Calculated properties

According to GGA-PBEsol, Sn2SiC in R3m, No. 160 (remark: doubtful) has a N(E) within ~0.2 eV of EF of 0.342 states/eV per atom.
According to rev-vdW-DF2, GeSe in P63/mmc, No. 194 (at 2 GPa) has a N(E) within ~0.2 eV of EF of 0.172 states/eV per atom, an average vF of 6.364 10⁵ m/s, an isotropic shear modulus μ (Hill approximation) of 32.74 GPa, an E_VRH of 83.81 GPa, an enthalpy referenced to the rock salt (B1) polymorph of 79.41 meV atom⁻¹ and a Poisson's ratio (Voigt–Reuss–Hill average) of 0.280.
At the r²SCAN level, TaMoNiAl in F-43m, No. 216 shows a N(E) within ~0.2 eV of EF of 0.343 states/eV per atom, an average vF of 2.244 10⁵ m/s, an isotropic shear modulus μ (Hill approximation) of 79.21 GPa, an E_VRH of 209.5 GPa, an elastic stiffness c11 of 301.3 GPa and an elastic stiffness c12 of 144.0 GPa.
According to HSE06, Hf2MoSiC4 in P3m1, No. 156 has a N(E) within ~0.2 eV of EF of 0.212 states/eV per atom.
At the OFR2 level, Ti5In4Ge in P4/mmm, No. 123 shows a N(E) within ~0.2 eV of EF of 0.721 states/eV per atom.
At the optB88-vdW level, TiRh2Al5 in Cm shows a N(E) within ~0.2 eV of EF of 0.526 states/eV per atom.
At the GGA-PBEsol level, Fe3IrN in Pm-3m, No. 221 shows a N(E) within ~0.2 eV of EF of 1.048 states/eV per atom, a spin polarization near EF of -16.22 %, an isotropic shear modulus μ (Hill approximation) of 124.7 GPa, an E_VRH of 318.1 GPa, an elastic stiffness c11 of 421.2 GPa and an elastic stiffness c12 of 142.8 GPa.
At the GGA-PBEsol level, Sc4PtCdAlGa in R3m shows a N(E) within ~0.2 eV of EF of 0.560 states/eV per atom.